Calculated properties

Zn-V co-doped wurtzite AlN with 4.17% Zn and 2.08% V on the cation sites, stress-free, one quasi-random Al45Zn2VN48 cell by HSE06 (remark: the same calculation in r2SCAN+rVV10 missed its lab check) → kt² 6.6 %
aqueous cleavage of the Si-Si bond of Si(SiH3)(CH3)(OH)-SiH3 (a cluster model of silicon with carbon) by HF, 3 further explicit waters, etchant at 1 mol/L, associative path by PBE0-D3(BJ)/SMD//B3LYP-D4 (remark: this method missed its lab check; the change with temperature is unreliable) → lg(k/s⁻¹) per bond from Eyring theory at 80 °C and c(etchant) = 1 mol/L -1.8